Simulation summary

bilayer-stepped 4H-SiC(0001), otherwise H-saturated, reaction SiH3CH3(g) → SiH2CH3* + H* (dissociative adsorption; SiH2CH3 goes to the C atom and H to the Si atom) at an atom of a step's edge and a top atom bonded to it (bare C and bare Si), 2.62 nm² supercell
functional: HSE06-D3(BJ)//r2SCAN+rVV10
remark: r2SCAN+rVV10 missed its lab check on barriers
activation energy with respect to the adsorbed reactant: 0.20 eV
energy of the transition state above the separated reactants: -0.58 eV
reverse barrier: 2.31 eV